Be3Hg5S6Se2 [No. 156] / MACE-MPA-0 (machine-learned potential) (remark: without LO-TO splitting) / highest optical phonon frequency at Γ 577 cm^-1
Mg3Zn4O7 [No. 160] / r2SCAN meta-GGA (remark: without LO-TO splitting) / highest optical phonon frequency at Γ 671 cm^-1
LuRu3B [No. 221] / DFT-LDA (remark: without LO-TO splitting) / highest optical phonon frequency at Γ 620 cm^-1
yttrium dialuminide [No. 191] / MACE-MPA-0 (machine-learned potential) (remark: without LO-TO splitting) / highest optical phonon frequency at Γ 342 cm^-1
In2GaAlP4 [P3m1], at 6 GPa / r2SCAN meta-GGA (remark: without LO-TO splitting) / highest optical phonon frequency at Γ 475 cm^-1
Ag2PbTe3 [No. 44] / r2SCAN meta-GGA (remark: without LO-TO splitting) / highest optical phonon frequency at Γ 145 cm^-1
Fe2Ni3Au [No. 123], in the Fe2Ni3Cu lattice / r2SCAN meta-GGA (remark: without LO-TO splitting) / highest optical phonon frequency at Γ 343 cm^-1
ZrTiRh [No. 129] / HSE06 hybrid DFT (remark: without LO-TO splitting) / highest optical phonon frequency at Γ 328 cm^-1
Cu3SbSe4 [P-43m] / r2SCAN meta-GGA (remark: without LO-TO splitting) / highest optical phonon frequency at Γ 197 cm^-1
Hf2TiSe3S3 [No. 1], under an applied pressure of 6 GPa / r²SCAN+D3(BJ) (remark: without LO-TO splitting) / highest optical phonon frequency at Γ 344 cm^-1
In3AlPAs3 [No. 25], under an applied pressure of 1 GPa / PET-MAD-S 1.6 (machine-learned potential) (remark: without LO-TO splitting) / highest optical phonon frequency at Γ 386 cm^-1
CuAgGaBO4 [No. 82] / DFT (PBEsol) (remark: without LO-TO splitting) / highest optical phonon frequency at Γ 865 cm^-1